Task: estimate the HSE06 ΔSCF on r²SCAN geometries result for an In atom (neighbours O at 2.01, 2.14, 2.15 and 2.28 Å; H at 1.75 Å; nearest metal Ga at 2.97 Å; 1.75 Å from the defect) at an O vacancy with one H 2.7 Å away (charge -1; as H on metal; the missing O was bonded to 4 In; the metals nearest to the vacant site are In at 1.9 Å, In at 2.3 Å, In at 2.6 Å, In at 2.7 Å and In at 2.8 Å) in a-InGaZnO (In:Ga:Zn = 3:1:1) (remark: not checked against measurements; a learned potential made the glass; it may ionize in a larger cell; metals trap two of the electrons, and in HSE06 such forms are almost never as stable as charge +1; without the cell's charged background, about 0.2 eV higher per unit of positive charge).
Answer: core-electron binding energy shift ΔCEBE of In 3d from the In mean in the defect-free film -0.32 eV

Task: estimate the HSE06 ΔSCF on r²SCAN geometries result for an In atom (with a share of the trapped electrons; neighbours O at 2.08, 2.30, 2.33, 2.39 and 2.41 Å; nearest metal In at 2.92 Å; 2.48 Å from the defect) at interstitial H (charge -1; as a hydroxyl; nearest metals In at 2.5 Å, In at 2.5 Å, In at 2.5 Å, Ga at 2.9 Å and Ga at 3.1 Å) in amorphous In-Ga oxide (In:Ga = 1:2) (remark: not checked against measurements; a learned potential made the glass; metals trap two of the electrons, and in HSE06 such forms are almost never as stable as charge +1; includes a lasting rearrangement of the glass; without the cell's charged background, about 0.2 eV higher per unit of positive charge).
Answer: core-electron binding energy shift ΔCEBE of In 3d from the In mean in the defect-free film -0.64 eV

Task: estimate the HSE06 ΔSCF on r²SCAN geometries result for an In atom (neighbours O at 2.18, 2.19, 2.30, 2.37 and 2.45 Å; H at 1.72 Å; nearest metal Ga at 3.10 Å; 1.72 Å from the defect) at an O vacancy with one H 3.2 Å away (charge -1; as H on metal; the missing O was bonded to 2 In, 1 Ga and 1 Zn; the metals nearest to the vacant site are Ga at 1.5 Å, In at 1.9 Å, In at 2.1 Å, Ga at 3.7 Å and In at 3.8 Å) in a-InGaZnO (In:Ga:Zn = 4:1:1) (remark: not checked against measurements; a learned potential made the glass; it may ionize in a larger cell; metals trap two of the electrons, and in HSE06 such forms are almost never as stable as charge +1; includes a lasting rearrangement of the glass; without the cell's charged background, about 0.2 eV higher per unit of positive charge).
Answer: core-electron binding energy shift ΔCEBE of In 3d from the In mean in the defect-free film 0.00 eV

Q: What does r²SCAN ΔSCF give for an In atom (with a share of the trapped electrons; neighbours O at 2.08, 2.15, 2.19 and 2.35 Å; nearest metal In at 2.93 Å; 2.26 Å from the defect) at interstitial H (charge -1; as a hydroxyl; nearest metals Zn at 2.2 Å, In at 2.3 Å, In at 2.4 Å, In at 2.6 Å and Zn at 2.7 Å) in amorphous In-Zn-O with In:Zn = 2:1 (remark: not checked against measurements; a learned potential made the glass; it may ionize in a larger cell; metals trap two of the electrons, and in HSE06 such forms are almost never as stable as charge +1; includes a lasting rearrangement of the glass; without the cell's charged background, about 0.2 eV higher per unit of positive charge)?
A: The core-electron binding energy shift ΔCEBE of In 3d from the In mean in the defect-free film is -0.64 eV.